Simulation summary

## FrAsSe$_{3}$ (#4)
DD-RSH-CAM results
calculated largest energy gap near the Fermi level: 2.674 eV
calculated gap between the highest occupied and lowest unoccupied levels: 2.674 eV

## AgHgSI (#51)
HSE06 results
formation energy from the elements: -0.35 eV per atom

## NaPd$_{3}$Ge$_{2}$ (#74)
r2SCAN+SOC results
density of electronic states g(E) within roughly 0.4 eV on either side of the Fermi level: 0.241 states/eV per atom

## PtSn2V2Se10 (Cm), sheet, 1 layer
r2SCAN+rVV10 results
remark: not the ground state
net magnetization: 0.18 Bohr magnetons per atom